First-principles data

RPBE ΔSCF on r²SCAN+rVV10 geometries predicts that a Br atom (bonded to Ti, and to Ti of the surface; one of 4 alike) of intact adsorbed TiBr4 on bare TiN(100) (coverage 0.86 per nm²) (remark: its lab check passed, but had no case like this) has a binding energy of the Br 3d5/2 photoemission line (zero at the Fermi level, calibrated using one measured line) of 69.45 eV.

PBEsol ΔSCF on r²SCAN+rVV10 geometries predicts that a Br atom (bonded to H, and to Hf of the surface; donating an H bond to F) of intact adsorbed HBr on amorphous HfO<sub>2</sub> bearing 6.7 fluorine atoms per square nanometer (coverage 0.84 per nm²) (remark: its lab check passed, but had no case like this; one small patch, and a learned potential made the glass; the surface is metastable, as it has a lower form; at best metastable, as a reacted form is lower; a bond of the surface opens) has a Br 3d5/2 BE (vs. E<sub>vac</sub> of the adsorbate-free surface, one-point calibration to experiment) of 75.74 eV.